DFT results

Q: What does rev-vdW-DF2 give for monoclinic SnGe₃TeSe₂S (space group Pm) (periodic 3/3 multilayer)?
A: The theoretical band gap is 0.3 eV.

Q: What does PBE0@PBE give for hexagonal CaCsCl₃ (space group P6₃/mmc)?
A: The theoretical band gap is 7.2 eV.

Task: estimate the HSE result for a nanosheet of MoSSe (bilayer, 180° twist, Se on top of S).
Answer: theoretical band gap 1.5 eV

Q: What does GGA-PBE give for tetragonal AlGaNi₂ (space group P4/mmm)?
A: The theoretical band gap is 0.0 eV.